Experimentally, unstrained CrO3 (Ama2) has an optical gap of 2.0 eV. We ran GW (G0W0@PBE) on CrO₃ (chromium(VI) oxide) [Ama2, No. 40] (under uniaxial strain of +1.5% in the [001] direction) (remark: doubtful: the step to a band edge, which was taken from another method's bands, may not hold here) and found that its calculated minimum direct energy gap is 4.070 eV.